| Crystal | Symmetry | System | Theory | Remark | Result |
|---|---|---|---|---|---|
| Au$_{2}$Zn$_{2}$In (100) surface | #139 | 9.2 Å thick film | optB88-vdW | - | calculated energy gap 0.0 eV |
| Pd$_{2}$NiGe$_{4}$ (11$\bar{2}$0) surface | #166 | 9.6 Å thick film | r²SCAN+rVV10 | - | electronic density of states near the Fermi level (within about 0.2 eV) 0.444 states/eV per atom |
| MgPb$_{2}$SSe$_{2}$ (100) surface | #44 | 4.1 Å thick film | LDA | - | electron affinity 3.3 eV |
| CeTi2O6 | P-31m | (11-20) surface, 10.1 Å film | r²SCAN | - | ionisation energy 7.3 eV |
| hexagonal delafossite ScCuO$_{2}$ | - | Pt atom occupying a Cu lattice site, substituted fraction x = 1/8 | r²SCAN+rVV10 | - | total spin moment m$_{s}$ of the cell 1 Bohr magnetons; highest spin moment of any atom 0.255 Bohr magnetons |
| MoRuGe$_{4}$ (010) surface | #11 | 3.5 Å thick film | BEEF-vdW | doubtful: it includes the strain energy of another functional's geometry | surface energy σ 1.3 J/m² |
| Ir3RhIn4 | I4/mmm | - | MACE-MPA-0 (machine-learned potential) | - | average volume per atom 17 Å³ per atom |
| Ti$_{4}$CrAlN$_{2}$ (11$\bar{2}$0) surface | #187 | 5.9 Å thick film | LDA | doubtful: it includes the strain energy of another functional's geometry | surface energy σ 2.5 J/m² |
| Y$_{2}$Se$_{2}$Te (010) surface | #71 | 8.4 Å thick film | WC | - | electron affinity 3.8 eV |
| lithium peroxide | #136 | - | r²SCAN | - | unit cell dimension a 4.728 angstrom; c-axis length 3.437 angstrom |
| Na$_{4}$AlGa$_{3}$P$_{4}$H$_{4}$ | #8 | - | PBEsol | doubtful | average electron effective mass 0.32 m_e |
| ZrTiTeSe$_{2}$S | #10 | - | r²SCAN+rVV10 | doubtful: it includes the strain energy of another functional's geometry | formation energy referenced to the P2/m phases of ZrTiSe$_{2}$S$_{2}$ and ZrTiTe$_{2}$Se$_{2}$ 11.09 meV/atom |
| Cd$_{2}$Hg$_{4}$Se$_{5}$S | #1 | - | SOGGA11 | - | average volume per atom 32 Å³ per atom |
| NbMo$_{3}$S$_{7}$Se | #8 | neutral vacant S site (site 2 of 7), 24-site supercell | HSE06+D3(BJ) | - | electronic density of states near the Fermi level (within about 0.4 eV) 0.221 states/eV per atom |
| YRh$_{2}$PtB | #10 | - | HSEsol | - | electronic density of states near the Fermi level (within about 0.4 eV) 0.053 states/eV per atom |
| Cd4Zn3S7 | Imm2 | P substituting for S (site 4 of 7), 1 in 14 | HSE06 | - | energy of substitution 2.8 eV |